* single adsorbed Cl atom on Si-terminated PtSi(011), cell axes ordered b < a < c: rev-vdW-DF2 zero-point energy change on adsorption 0.03 eV, net Bader charge on the adsorbate -0.72 e, work function change on adsorption (one adsorbate per 1.58 nm²) 0.07 eV, highest harmonic wavenumber of the adsorbate 335 cm-1
* CO on the bare TiN(100) surface, molecularly adsorbed at 0.86 per nm²: vdW-DF2 shortest bond from adsorbate C to surface Ti 2.19 Å
* bare Ru(0001) versus hydroxylated monoclinic ZrO2(-111), with 4.5 bridging OH per nm², initial uptake of tricarbonyl(trimethylenemethane)ruthenium after the inhibitor butanal (100 Pa; a layer with a one-molecule gap in each cell wherever it stays), precursor supplied at 10 Pa: transition-state theory on optB88-vdW//r²SCAN+rVV10 (no better than guessing on published processes) (remark: r2SCAN+rVV10 missed its lab check on sticking probabilities; first steps on ideal surfaces, not a film's selectivity; the limits are for a further step that takes 1 s or no time; this approach missed its lab check on selectivity; uptake on Ru(0001) is rough; uptake on ZrO2 is rough) lower limit of log10 of the uptake rate on Ru(0001) over that on ZrO2 (150 °C) 1.8, lower limit of log10 of the uptake rate on Ru(0001) over that on ZrO2 (250 °C) 1.7, lower limit of log10 of the uptake rate on Ru(0001) over that on ZrO2 (350 °C) 1.6, upper limit of log10 of the uptake rate on Ru(0001) over that on ZrO2 (150 °C) 5.9, upper limit of log10 of the uptake rate on Ru(0001) over that on ZrO2 (250 °C) 7.3, upper limit of log10 of the uptake rate on Ru(0001) over that on ZrO2 (350 °C) 6.6
* isolated neutral Ti–Nb diatomic system, lowest electronic state found, interaction energy divided by the bare nuclear Coulomb repulsion: scalar-relativistic r²SCAN (remark: not checked against measurements) screening function (0.25 Å apart) 0.181, screening function (0.3 Å apart) 0.144, screening function (0.35 Å apart) 0.114, screening function (0.4 Å apart) 0.0900, screening function (0.45 Å apart) 0.0726, screening function (0.5 Å apart) 0.0594